Calculated properties

formula, space group, case, method, remark, result, experiment
clean Ir(111), -, "F atom (bonded to C; one of 6 alike) of intact adsorbed hexafluoroacetylacetone (enol), coverage 0.98 per nm²", RPBE ΔSCF on r2SCAN+rVV10 geometries, not checked against measurements, "core-level F 1s binding-energy shift (relative to F bonded to C in gaseous Hhfac, a mean over 6 such atoms, after adding the adsorbate-free surface's work function) -2.04 eV", -
HfS2 (P-3m1) with As on 5.56% of the S sites (1.7×10²¹ cm⁻³), -, "bulk layered crystal, periodic array of neutral dopants, at the undoped r2SCAN+rVV10 lattice, no spin-orbit coupling", TASK on r2SCAN+rVV10 geometries, not checked against measurements; its carriers are neither clearly free nor bound; the valence band edge is ill-defined, "theoretical mean position of the lowest impurity band in the minority spin channel within the gap above E_VBM 0.20 eV; theoretical minimum energy of the lowest spin-minority impurity band in the band gap, measured from the valence band maximum -0.01 eV; theoretical upper edge of the lowest impurity band for minority spin in the forbidden gap relative to the valence-band top 0.53 eV; occupancy of the lowest minority-spin impurity band in the band gap 87 %; fraction on As of the lowest minority-spin impurity band in the gap 33 %; fraction of the lowest minority-spin in-gap impurity band localized on the neighbors of As 22 %", -
diplatinum silicide, No. 139, "freestanding 1.83-nm-thick (112)-oriented thin film, 9 atomic layers", PBEsol + non-self-consistent spin-orbit coupling on rescaled r2SCAN geometries, -, "electronic density of states at the Fermi energy, N(E_F) 0.322 states/(eV atom)", -
amorphous silicon oxycarbide with 9% C and no H (modelled as Si42C10O64), -, "reaction Si-O + CH3OH → Si-OCH3 + H-O of one molecule with one Si-O bond, at the bond with the lowest transition state found", rev-vdW-DF2 on r2SCAN+rVV10 geometries, "barely checked against measurements; the glass is a bond-switching model; probably about 0.2 eV too low, to judge by coupled cluster on molecules; includes the molecule's move from another atom, where it may react more easily", barrier to reaction from the molecule's energetically most favourable state beside the bond 0.71 eV, -
clean GaAs(110), -, "Cl atom (bonded to Ti; one of 2 alike) of intact adsorbed TiCl4, coverage 0.74 per nm²", PBEsol ΔSCF on r2SCAN+rVV10 geometries, not checked against measurements, Cl 2p3/2 core-level shift (CLS) from the line of Cl bound to Ti in gas-phase TiCl4 -2.79 eV, -
clean AlN(10-10), -, "reaction PH3(g) → PH2* + H* (dissociative adsorption; PH2 goes to the Al atom and H to the N atom) at two top atoms that face each other across a trough (bare Al and bare N), 1.23 nm² cell", HSE06-D3(BJ)//r2SCAN+rVV10, not checked against measurements, adsorption energy E_ads of the reactant (negative = exothermic) -1.28 eV; relative energy of the product (non-interacting reactants taken as zero) -2.04 eV, -
alpha-gallium mononitride, -, "Mn(Ga)-V(Ga) complex, charge 0, spin 5/2, about Cs symmetry, nucleus: Mn with 4 N at 1.72 to 1.98 Å, part of the defect and with the most spin", r2SCAN on HSE06 geometries, may be spin-contaminated, Voronoi spin population of the atom 2.963 electrons, -
gaseous Ni(Me-amd)2, -, "name: bis(N,N'-dimethylacetamidinato)nickel", ωB97M-V//ωB97X-D3(BJ), not checked against measurements, adiabatic IP 6.51 eV; adiabatic EA 0.26 eV; vertical electron detachment energy of the anion 0.88 eV, -
amorphous In-Ga oxide (In:Ga = 3:1), -, "In atom (bonded to 7 O; 3.17 Å from the defect) at interstitial H (charge -1; as H on metal; nearest metals In at 1.9 Å, In at 2.0 Å, Ga at 2.7 Å, In at 3.2 Å and In at 3.2 Å)", r2SCAN meta-GGA, "not checked against measurements; a learned potential made the glass; usually not the lowest form at this charge; includes a lasting rearrangement of the glass; without the cell's charged background, about 0.2 eV higher per unit of positive charge; with the core hole its sign may differ", initial-state ΔBE(In 1s) vs. the In mean in the defect-free film 0.36 eV; initial-state chemical shift of the In 1s XPS binding energy from the same atom's defect-free value 0.04 eV, -
4H-carborundum, -, "Be(C), 4H polytype, charge +1, spin 3/2, on the quasi-cubic site of C, about C3v symmetry, nucleus: Si with 3 C at 1.85 Å and 1 Be at 2.11 Å, 2.11 Å from the atom with the most spin", PBEsol on HSE06 geometries, this charge is never the stable one; the isotropic part lacks core polarization, A_iso(²⁹Si) -21.0 MHz; axial spin-dipolar term b of the ²⁹Si A-tensor (A∥ = a_iso + 2b) -11.7 MHz, -
clean β-Si3N4(0001) surface, -, "F atom (bonded to Si of the surface; F-surface Si 1.61 Å) of reacted CF4 (split into CF2 (on N) and 2 × F (on Si)), coverage 0.67 per nm²", HSE06 ΔSCF on r2SCAN+rVV10 geometries, "not checked against measurements; the surface is metastable, as it has a lower form; other products may be lower", F 1s core-level shift (CLS) from the line of F bound to C in gas-phase CF4 -3.91 eV, -
a-Ga-Zn-O (cation ratio Ga:Zn = 1:1), -, "H atom (of a hydroxyl; nearest O at 0.982 and 1.96 Å; its O has Ga at 1.89 Å (which has 4 O), Ga at 1.92 Å (4 O)) at interstitial H (charge +1; as a hydroxyl; nearest metals Ga at 2.4 Å, Ga at 2.5 Å, Ga at 2.6 Å, Zn at 2.9 Å and Zn at 3.1 Å)", HSE06 on r2SCAN geometries, "such values missed their lab check, which had only other elements; a learned potential made the glass; includes a lasting rearrangement of the glass", ²H NMR quadrupolar coupling parameter C_Q 0.243 MHz; quadrupolar asymmetry parameter η_Q 0.08, -
cubic cadmium(II) telluride, -, "Ag(Cd), net spin 1 μB at charge 0 and 0 μB at charge -1", r2SCAN meta-GGA, depends on the cell's size; this method missed its lab check, (0/−) defect level above the top of the valence band 0.13 eV; (0/−) defect level below the bottom of the conduction band 1.04 eV, "CdTe (F-43m): defect level above the valence band = 0.107 eV (for Ag, acceptor, substitutional on Cd site), defect level above the valence band = 108 meV (for Ag, substitutional acceptor, photoluminescence)"
"AB-type Ru-on-Ru(10-11) thermal ALD (A = Ru(acac)3, B = NH3)", -, "doses: 10 Pa for 2 s then 100 Pa for 10 s, with 5 s purges, acac: acetylacetonate", a mean-field microkinetic model on r2SCAN+rVV10//rev-vdW-DF2 (worse than guessing on published processes), "this model missed its lab check; the precursor already loosens a ligand as it lands; the model has no sink for the precursor's carbon, so any that stays limits growth; no growth of Ru, with solid C favoured; that may be false, as this functional puts deposition too far uphill", net Ru GPC at 100 °C 0.00 atoms/nm²; net Ru GPC at 200 °C 0.00 atoms/nm²; net Ru GPC at 300 °C 0.046 atoms/nm², -
Si vacancy near the SiO2/4H-SiC(1-100) interface, -, "1.9 Å into the 4H-SiC from interface 1, at a site bonded to 4 C", HSE06 hybrid DFT, one site in one model; the defect moves or rebonds away from this site; its rebonding leaves an atom further out short of a bond; this method missed its lab check, E_vert(+2 → +1) − E_V in 4H-SiC 1.50 eV; lattice relaxation energy following the vertical +2 → +1 transition 0.41 eV; E_vert(+1 → +2) − E_V in 4H-SiC 0.64 eV; lattice relaxation energy following the vertical +1 → +2 transition 0.45 eV; mass-weighted displacement ΔQ between charge states +2 and +1 1.0 amu^½ Å, -
Br segregated at the Σ5 (310)[001] symmetric tilt grain boundary in fcc Cu, -, "substituting on the most compressed Cu site, one solute atom per 0.81 nm²", r2SCAN meta-GGA, this method missed its lab check, E_seg vs. substitutional solute in bulk Cu (E_seg < 0: segregation favored) -0.94 eV, -
"amorphous mixed oxide of indium, gallium and zinc in the atomic proportions 2:3:1", -, "Ga atom (bonded to 5 O; 3.51 Å from the defect) at an O vacancy (charge +2; the missing O was bonded to 1 In, 1 Ga and 1 Zn; nearest metals Zn at 1.7 Å, Ga at 1.9 Å, In at 2.3 Å, Ga at 3.5 Å and Ga at 3.8 Å)", r2SCAN meta-GGA, such values missed their lab check; a learned potential made the glass, ⁷¹Ga quadrupole coupling C_Q (eQV_zz/h) 12.4 MHz; quadrupolar asymmetry parameter η_Q 0.82, -
Sn in place of one Mo atom 4.6 Å below the Mo/Si-terminated tetragonal MoSi2(110) surface, -, -, rev-vdW-DF2, this method missed its lab check on pure metals, substitutional defect formation energy with chemical potentials from solid α-Sn and solid Mo 5.44 eV, -
monoclinic hafnium(IV) oxide, No. 14, "Sn(Hf)-Ta(Hf) complex, net spin 0 μB at charge -1 and 1 μB at charge -2, in a metastable form at charge -1", r2SCAN + one-dimensional multiphonon theory with HSE06 coupling, "from an extrapolated curve; such values missed their lab check badly, and real capture can be far faster", "direct non-radiative multiphonon capture cross-section for electrons at room temperature, defect initially in charge state -1 9.8e-17 cm²", -
GaF3(01-12) at its sixfold site, -, "reaction Ga* + 3 F* + Zn(C2H5)2(g) → Ga vacancy + GaF2(C2H5)(g) + ZnF(C2H5)(g) at a top Ga atom (originally bonded to 6 F), 2.01 nm² cell", HSE06-D3(BJ)//r2SCAN+rVV10, r2SCAN+rVV10 missed its lab check on which materials etch, overall reaction energy per atom removed 3.39 eV, -
CuAl2, I4/mcm, "randomly placed Zr atoms on Al sites, 11.9 per 100 lattice sites, or 18% of the Al sites, atoms at rest, averaged over directions", r2SCAN + Kubo-Greenwood on PBEsol geometries, many defects may have changed form on relaxing, residual resistivity ρ_0 116 μΩ-cm; concentration-normalised residual resistivity of the defects 9.7 μΩ cm per % of sites, -
the reactant complex of the gas-phase ligand exchange Ru(CH3)Cp(CO)2 + Al(CH3)3 → Ru(CH3)2(CO)2 + Al(CH3)2Cp, -, singlet, PBE0-D3(BJ)//ωB97X-D3(BJ), not checked against measurements, "H(298 K) − ΣH(free reactants, 298 K) -31.2 kJ/mol", -
hydroxylated α-Al2O3(0001) (15.3 bridging OH/nm²), -, "loss peak (mostly the O-H stretch of hydrogen-bonded OH bonded to two Al) in the infrared difference spectrum (after less before, reacting groups only, field normal to the surface, 20 cm-1 line width) of the step O-SiMe3* + TiCl4 → O-TiCl3* + SiMe3Cl (earlier: SiMe3(NMe2) binds at O-H and loses NMe2 as HNMe2), 1.4 nm² cell", r2SCAN+rVV10, such values missed their lab check in r2SCAN+rVV10; the product may have lower forms, harmonic frequency ω 3861 1/cm, -
"hydroxylated hexagonal La2O3(0001), with 10.0 OH per nm²", -, "O atom (in C6H19N3OTa; bonded to H and Ta, and to 2 La of the surface; donating an H bond to O) of the adsorbed product of the step O-Ta(NMe2)4* + H2O → O-Ta(NMe2)3(OH)* + HNMe2 (earlier: Ta(NMe2)5 binds at O-H and loses NMe2 as HNMe2), coverage 0.83 per nm²", r2SCAN ΔSCF on r2SCAN+rVV10 geometries, "its lab check passed, but had no case like this; one of several forms of this termination; the surface is metastable, as it has a lower form; the substrate's O line converged slowly; the product may have lower forms", initial-state O 1s chemical shift referenced to the substrate signal 1.48 eV, -